DFT results

Task: estimate the HSE06-D3(BJ) on r2SCAN+rVV10 geometries result for a bilayer of α-In2Se3-type In2Te3 (fourfold side down) sliding from AbBcA BcCaB to AbBcA CaAbC stacking (stacking sequence read from the bottom up, capital letters denote anions) (remark: not checked against measurements; a layer's own planes slip at some shifts, so it may keep its form only by symmetry).
Answer: change in the electrostatic potential step (top vacuum minus bottom vacuum) -10.4 mV and switchable out-of-plane polarization P_2D (half the absolute change in dipole per area) 0.046 pC/m

Q: What does optB86b-vdW give for a bilayer of SnSSe (S-Sn-Se from the bottom) on ZrSe2 sliding from AbC AbC to AbC BcA stacking (sites lettered from the bottom, anions in capitals, strained to a common lattice) (remark: not checked against measurements; rough, as the gap is nearly or fully closed)?
A: The change in the electrostatic potential step (top vacuum minus bottom vacuum) is -8.3 mV and the switchable out-of-plane polarization P_2D (half the absolute change in dipole per area) is 0.037 pC/m.

Q: What does r2SCAN+rVV10 give for an antiparallel bilayer of Bi2SeTe2 sliding from AbCaB CbAcB to AbCaB AcBaC stacking (stacking sequence read from the bottom up, capital letters denote anions) (remark: not checked against measurements)?
A: The change in the electrostatic potential step (top vacuum minus bottom vacuum) is -77.0 mV, the switchable out-of-plane polarization P_2D (half the absolute change in dipole per area) is 0.341 pC/m, the interlayer binding energy per unit area is 18.17 meV/Å^2, the interlayer sliding barrier is 25.59 meV per unit cell, the area-normalised energy barrier to interlayer sliding is 1.609 meV/Å^2 and the maximum interlayer shear stress is 330 MPa.

Task: estimate the HSE06-D3(BJ) on r2SCAN+rVV10 geometries result for a bilayer of GaSe-type Ga2SSe (Se-Ga-Ga-S from the bottom) on SnS2 sliding from AbC AccA to AbC BaaB stacking (stacking sequence read from the bottom up, capital letters denote anions, lattice-matched by strain) (remark: not checked against measurements).
Answer: change in the electrostatic potential step (top vacuum minus bottom vacuum) -43.5 mV and switchable out-of-plane polarization P_2D (half the absolute change in dipole per area) 0.193 pC/m

Q: What does HSE06-D3(BJ) on r2SCAN+rVV10 geometries give for a PtSSe (S-Pt-Se from the bottom) on PtS2 bilayer sliding from AbC AcB to AbC BaC stacking (stacking sequence read from the bottom up, capital letters denote anions, lattice-matched by strain) (remark: not checked against measurements)?
A: The change in the electrostatic potential step (top vacuum minus bottom vacuum) is -190.0 mV and the switchable out-of-plane polarization P_2D (half the absolute change in dipole per area) is 0.841 pC/m.

Q: What does rev-vdW-DF2 give for an antiparallel bilayer of H-WTe2 on SnS2 sliding from AbC AcA to AbC BaB stacking (stacking sequence read from the bottom up, capital letters denote anions, lattice-matched by strain) (remark: not checked against measurements; rough, as the gap is nearly or fully closed)?
A: The change in the electrostatic potential step (top vacuum minus bottom vacuum) is 62.4 mV and the switchable out-of-plane polarization P_2D (half the absolute change in dipole per area) is 0.276 pC/m.